DFT results

Q: What does PBEsol give for NiPt2Co3Si3 (11-20) (P3m1) (film 7.6 angstroms in thickness)?
A: The computed band gap is 0.00 eV.

Q: What does HSE06 give for Nb2AlLaO8 (P2)?
A: The computed band gap is 4.77 eV.

Task: estimate the PBEsol result for Mn4GeS8 (F-43m).
Answer: computed band gap 0.00 eV

Task: estimate the HSE06 result for Nb3N2 (R-3c).
Answer: computed band gap 0.00 eV